Calculated properties

crystal & system & theory & remark & a-axis lattice parameter [angstrom] & cell length c [angstrom] \\
\hline
Al$_{0.83}$Sc$_{0.17}$N:Lu (12.5 cat%), layered hexagonal structure with the layers fixed flat & no applied stress, one SQS realization with cell contents Al$_{34}$Sc$_8$Lu$_6$N$_{48}$ & r²SCAN+rVV10 & not checked against measurements & 3.433 & 4.319 \\
GaN, layered hexagonal structure, planar layers (constrained) & epitaxially strained to the (0001) plane of the wurtzite phase at -2% biaxial strain & r²SCAN+rVV10 & not checked against measurements & 3.113 & 5.287 \\
wurtzite GaN with Mg on 8.33% of the cation sites and Si on 8.33% of the cation sites & (0001) film at -2% biaxial strain, one quasi-random Ga40Mg4Si4N48 cell & DFT-LDA & not checked against measurements & 3.084 & 5.181 \\
AlN:La (8.33 cat%), layered hexagonal structure with the layers fixed flat & epitaxially strained to the (0001) plane of the wurtzite phase at -1% biaxial strain, single Al$_{44}$La$_4$N$_{48}$ SQS & r²SCAN+rVV10 & not checked against measurements & 3.148 & 4.977 \\